Computed values

| formula | system | theory | result |
|---|---|---|---|
| the gas-phase reaction CH3CH2SH + Si(OCH3)(OSiH3)3 → CH3OH + Si(OSiH3)3(SCH2CH3) | second reactant: a molecular model of a methoxy group; surface modeled: silica | ωB97X-D3(BJ) | H–S interatomic distance for the bond that reacts in the first reactant 1.34 Å; MBO of the reacting H–S bond in reactant 1 0.97; separation between the Si and O atoms of the second reactant's reacting bond 1.62 Å; Mayer bond order in reactant 2 of the Si–O bond involved in the reaction 1.24; reaction-site Si charge in the second reactant from Hirshfeld population analysis 0.6 e |
| gas-phase reaction CH3CH2SH + Si(O)(OSiH3)2 → Si(OH)(OSiH3)2(SCH2CH3) | second reactant: a molecular model of a silanone, which is an Si=O; surface modeled: silica | ωB97X-D3(BJ) | product H-S distance for the bond that was broken 3.15 Å; H-S Mayer BO (cleaved bond, product) 0.00; product H-O bond length (bond formed by the reaction) 0.96 Å; MBO(H–O) for the new bond in the product 0.92; product Si-S bond length (bond formed by the reaction) 2.11 Å; MBO(Si–S) for the new bond in the product 1.17 |
| saddle point of the gas-phase CH3CH2SH + Si(NH2)(OSiH3)3 → NH3 + Si(OSiH3)3(SCH2CH3) reaction | singlet path; second reactant: a molecular model of an amino group on oxide; surface modeled: silicon oxynitride | ωB97X-D3(BJ) | r(H–S) for the bond being broken 2.04 Å; Mayer bond index of the breaking H···S bond 0.25; r(Si–N) for the bond being broken 1.85 Å; Mayer bond index of the breaking Si···N bond 0.86; forming H–N bond length 1.07 Å; Mayer bond order of the incipient H···N bond 0.79 |
| gas-phase reaction CH3CH2SH + cyclo[CH2SiH2CH2SiH2] → CH3CH2SSiH2CH2SiH2CH3 | second reactant: a molecular model of a carbosilane ring of two Si; surface modeled: a low-k organosilicate | ωB97X-D3(BJ) | product H-S distance for the bond that was broken 4.80 Å; H-S Mayer BO (cleaved bond, product) 0.00; product H-C bond length (bond formed by the reaction) 1.10 Å; MBO(H–C) for the new bond in the product 0.93; product Si-S bond length (bond formed by the reaction) 2.13 Å; MBO(Si–S) for the new bond in the product 1.12 |